{"compound": "cubic gold", "space_group": "No. 225", "system": "free-standing wire, 0.57 nm across and running along [100],, 6 atoms/cell, 300 K, I ∥ wire axis", "method": "PBEsol + non-self-consistent spin-orbit coupling on rescaled r2SCAN geometries", "remark": "not checked against measurements; partly reconstructed from the ideal cut", "ballistic conductance at E − E_F = -0.2 eV [G₀]": 3.93, "ballistic conductance at E − E_F = -0.1 eV [G₀]": 3.30, "ballistic conductance at E − E_F = +0.1 eV [G₀]": 3.00, "ballistic conductance at E − E_F = +0.2 eV [G₀]": 3.00}
{"compound": "cubic IrAl", "space_group": "No. 221", "system": "free-standing wire, 0.48 nm across and running along [100],, 4 atoms per unit cell, composition Al2Ir2, T = 300 K, transport along the wire axis", "method": "r2SCAN", "remark": "not checked against measurements; magnetic here, unlike the bulk, perhaps spuriously", "ballistic conductance at E − E_F = -0.2 eV [G₀]": 2.00, "ballistic conductance at E − E_F = -0.1 eV [G₀]": 2.00, "ballistic conductance at E − E_F = +0.1 eV [G₀]": 2.00, "ballistic conductance at E − E_F = +0.2 eV [G₀]": 1.98}
{"compound": "orthorhombic titanium disilicide", "space_group": "No. 70", "system": "free-standing wire, 0.56 nm across and running along [001],, a shortest and c longest, Ti5Si10 per period, 15 atoms in total, 300 K, current parallel to the wire", "method": "r2SCAN", "remark": "not checked against measurements; partly reconstructed from the ideal cut; magnetic here, unlike the bulk, perhaps spuriously; gapped, so only thermal carriers conduct and the value is very unsure", "ballistic conductance [G₀]": 0.0258, "conductance per unit cross-section in the ballistic limit [×10¹⁵ S/m²]": 0.0081, "ballistic G/A as a fraction of the bulk value": 0.0152, "ratio of electrical conductivity to that of the bulk for a common constant relaxation time": 0.0027}
{"compound": "tetragonal niobium monoarsenide", "space_group": "No. 109", "system": "free-standing wire, 1.02 nm across and running along [100],, 16 atoms per unit cell, composition Nb8As8, T = 300 K, transport along the wire axis", "method": "RPBE on rescaled r2SCAN geometries", "remark": "not checked against measurements; partly reconstructed from the ideal cut", "ballistic conductance at E − E_F = -0.2 eV [G₀]": 4.25, "ballistic conductance at E − E_F = -0.1 eV [G₀]": 2.47, "ballistic conductance at E − E_F = +0.1 eV [G₀]": 2.90, "ballistic conductance at E − E_F = +0.2 eV [G₀]": 3.89}
{"compound": "Mo", "space_group": "Im-3m", "system": "free-standing 0.94 nm diameter [111] nanowire, 12 atoms per repeat, 300 K, current along the wire", "method": "r2SCAN", "remark": "not checked against measurements; magnetic here, unlike the bulk, perhaps spuriously; functionals differ widely on its moments; another spin state competes; the k-mesh may miscount a channel", "ballistic conductance [G₀]": 10.2, "conductance per unit cross-section in the ballistic limit [×10¹⁵ S/m²]": 1.15, "ballistic G/A as a fraction of the bulk value": 0.951, "ratio of electrical conductivity to that of the bulk for a common constant relaxation time": 0.588, "relative contribution of the majority spin channel to the total ballistic conductance [%]": 49}
{"compound": "tetragonal tantalum monoarsenide", "space_group": "No. 109", "system": "free-standing wire, 0.8 nm across and running along [110],, 14 atoms per unit cell, composition Ta7As7, T = 300 K, transport along the wire axis", "method": "r2SCAN", "remark": "not checked against measurements; partly reconstructed from the ideal cut", "ballistic conductance at E − E_F = -0.2 eV [G₀]": 1.57, "ballistic conductance at E − E_F = -0.1 eV [G₀]": 1.17, "ballistic conductance at E − E_F = +0.1 eV [G₀]": 2.28, "ballistic conductance at E − E_F = +0.2 eV [G₀]": 2.85}
{"compound": "cubic PtAl", "space_group": "No. 198", "system": "free-standing wire, 0.46 nm across and running along [110],, 8 atoms per unit cell, composition Al4Pt4, T = 300 K, transport along the wire axis", "method": "PBEsol on rescaled r2SCAN geometries", "remark": "not checked against measurements; partly reconstructed from the ideal cut; gapped, so only thermal carriers conduct and the value is very unsure", "ballistic conductance [G₀]": 0.0227, "conductance per unit cross-section in the ballistic limit [×10¹⁵ S/m²]": 0.0105, "ballistic G/A as a fraction of the bulk value": 0.0518, "ratio of electrical conductivity to that of the bulk for a common constant relaxation time": 0.0283}
{"compound": "Ag", "space_group": "Fm-3m", "system": "free-standing 0.77 nm diameter [111] nanowire, 19 atoms per repeat, 300 K, current along the wire", "method": "PBEsol + non-self-consistent spin-orbit coupling on rescaled r2SCAN geometries", "remark": "not checked against measurements", "ballistic conductance at E − E_F = -0.2 eV [G₀]": 5.81, "ballistic conductance at E − E_F = -0.1 eV [G₀]": 5.95, "ballistic conductance at E − E_F = +0.1 eV [G₀]": 4.60, "ballistic conductance at E − E_F = +0.2 eV [G₀]": 4.01}